Simulation summary

r²SCAN run on Lu₆SeO₁₂ (R3̄, No. 148) finished: ΔEf = -3.2 eV per atom
r2SCAN+rVV10 run on AuFr₂I₅ (I4mm, No. 107) finished: avg. Bader vol. (Fr) = 44.3 Å³, avg. Bader vol. (Au) = 24.9 Å³, avg. Bader vol. (I) = 47.7 Å³
r²SCAN run on Au₄Ag₄Sb (I4/mmm, No. 139), 121Sb Mössbauer spectrum finished: δIS (Sb, rel. to InSb) = -1.92 mm/s, Sb quadrupole coupling constant = 5.89 mm/s, main component Vzz of the EFG tensor at Sb = -13.4 ×10²¹ V/m², quadrupole asymmetry parameter for antimony = 0.00
r²SCAN run on CuPd₁₄Mo (P4/mmm, No. 123) finished: bare Drude plasma energy = 3.61 eV, smallest principal Drude plasma energy ħω_p = 2.92 eV, lowest plasmon energy = 8.08 eV, negative of the ratio of the real to the imaginary part of the permittivity at 633 nm = 0.86, percentage of solar radiation absorbed by an opaque slab = 26 %, light transmittance τv of a 10 nm layer = 19 %
r²SCAN run on LaIrGa (P-62m) finished: N(EF) including spin-orbit coupling = 0.84 per eV per atom
r2SCAN+rVV10 run on La₃Ba₅Te₈ (R3̄m, No. 166) finished: average Bader charge of Ba = 1.32 e, average Bader charge of La = 1.63 e, average Bader charge of Te = -1.43 e
r²SCAN run on ReBa₂KN₄ (P2₁, No. 4) finished: main component Vzz of the EFG tensor at K = -2.23 ×10²¹ V/m², quadrupole asymmetry parameter for potassium = 0.55, abs(CQ) for K = 3.25 MHz, highest K NQR frequency = 1.71 MHz, main component Vzz of the EFG tensor at Re = 11.1 ×10²¹ V/m², quadrupole asymmetry parameter for rhenium = 0.48
r2SCAN+rVV10 run on In₃Se (Imma, No. 74) finished: ΔEf = -0.3 eV per atom
r2SCAN+rVV10 shifted to the HSE06 gap run on C₄H₆O₂S₂ (P1̄, No. 2) finished: 589 nm refractive index for polarization 31° off the c-axis = 1.74, real part of the refractive index at 589 nm with the electric field 31° off the a axis = 1.81, n (λ = 589 nm, E at 47° to b) = 1.96
r2SCAN+U run on CaCuSe₂O₆ (C2/c, No. 15) finished: Curie–Weiss temperature = -15 K
r2SCAN+rVV10 run on TiMnCs₂S₄ (Fddd, No. 70) finished: calculated VBM–CBM gap = 1.2 eV
r2SCAN+rVV10 run on ZrGeCl6 (C2/m) finished: hole density-of-states effective mass = 1.1 m_e, Nv at 300 K = 3e+19 cm^-3, energy separation between the two highest valence bands = 1.20 eV